{"compound": "Cr2 Fe1 V3", "space_group": "P4/mmm, No. 123", "method": "r2SCAN", "interband imaginary permittivity ε″ at 3 eV": 29, "interband imaginary permittivity ε″ at 5 eV": 9.7}
{"compound": "La1 Rh2 Zn3", "space_group": "P6/mmm, No. 191", "method": "r2SCAN", "interband imaginary permittivity ε″ at 3 eV": 8.9, "interband imaginary permittivity ε″ at 5 eV": 5.6}
{"compound": "Al2 Ge1 Sc1", "space_group": "I4/mmm, No. 139", "method": "r2SCAN", "interband imaginary permittivity ε″ at 0.5 eV": 33, "interband imaginary permittivity ε″ at 0.75 eV": 31, "interband imaginary permittivity ε″ at 1 eV": 32, "interband imaginary permittivity ε″ at 1.25 eV": 35, "interband imaginary permittivity ε″ at 1.5 eV": 31, "interband imaginary permittivity ε″ at 2 eV": 34}
{"compound": "Sb2 Ta5 V1", "space_group": "P-4m2, No. 115", "method": "r2SCAN", "interband imaginary permittivity ε″ at 3 eV": 21, "interband imaginary permittivity ε″ at 5 eV": 13}
{"compound": "Au2 Ba1 In1", "space_group": "Pnma, No. 62", "method": "r2SCAN", "interband imaginary permittivity ε″ at 3 eV": 11, "interband imaginary permittivity ε″ at 5 eV": 5.3}
{"compound": "Ca2 N1 Pt1 Ru1", "space_group": "P4/mmm, No. 123", "method": "r2SCAN", "interband imaginary permittivity ε″ at 0.5 eV": 24, "interband imaginary permittivity ε″ at 0.75 eV": 29, "interband imaginary permittivity ε″ at 1 eV": 33, "interband imaginary permittivity ε″ at 1.25 eV": 18, "interband imaginary permittivity ε″ at 1.5 eV": 14, "interband imaginary permittivity ε″ at 2 eV": 6.9}
{"compound": "Ge1 Ir1 V1", "space_group": "P-6m2, No. 187", "method": "r2SCAN", "interband imaginary permittivity ε″ at 3 eV": 19, "interband imaginary permittivity ε″ at 5 eV": 11}
{"compound": "Au5 Bi2 Sb2", "space_group": "C2/m, No. 12", "method": "r²SCAN+rVV10", "interband imaginary permittivity ε″ at 3 eV": 11, "interband imaginary permittivity ε″ at 5 eV": 5.5}
{"compound": "As1 Se1 Tb1", "space_group": "Pnma, No. 62", "method": "r2SCAN", "interband imaginary permittivity ε″ at 0.5 eV": 16, "interband imaginary permittivity ε″ at 0.75 eV": 19, "interband imaginary permittivity ε″ at 1 eV": 14, "interband imaginary permittivity ε″ at 1.25 eV": 15, "interband imaginary permittivity ε″ at 1.5 eV": 16, "interband imaginary permittivity ε″ at 2 eV": 16}
{"compound": "Ge3 La2 Pt4 Sc1", "space_group": "P-4m2, No. 115", "method": "r2SCAN", "interband imaginary permittivity ε″ at 3 eV": 10, "interband imaginary permittivity ε″ at 5 eV": 8.5}
{"compound": "Al1 Sc2 Y1", "space_group": "Immm, No. 71", "method": "r2SCAN", "interband imaginary permittivity ε″ at 3 eV": 12, "interband imaginary permittivity ε″ at 5 eV": 6.1}
{"compound": "Co2 P1", "space_group": "Pnma, No. 62", "method": "r2SCAN", "interband imaginary permittivity ε″ at 3 eV": 17, "interband imaginary permittivity ε″ at 5 eV": 8.1}
{"compound": "Pt2 Sn7 Sr3", "space_group": "Cmmm, No. 65", "method": "r2SCAN", "interband imaginary permittivity ε″ at 3 eV": 14, "interband imaginary permittivity ε″ at 5 eV": 5.8}
{"compound": "Cu1 Si4 Ti2", "space_group": "Cmcm, No. 63", "method": "r2SCAN", "interband imaginary permittivity ε″ at 3 eV": 17, "interband imaginary permittivity ε″ at 5 eV": 15}
{"compound": "BaV2As2", "space_group": "I4/mmm", "method": "r2SCAN", "interband imaginary permittivity ε″ at 0.5 eV": 16, "interband imaginary permittivity ε″ at 0.75 eV": 13, "interband imaginary permittivity ε″ at 1 eV": 13, "interband imaginary permittivity ε″ at 1.25 eV": 10, "interband imaginary permittivity ε″ at 1.5 eV": 9.7, "interband imaginary permittivity ε″ at 2 eV": 6.3}
{"compound": "Mg3Rh2Ag3", "space_group": "P-62m", "method": "r2SCAN", "interband imaginary permittivity ε″ at 3 eV": 11, "interband imaginary permittivity ε″ at 5 eV": 4.0}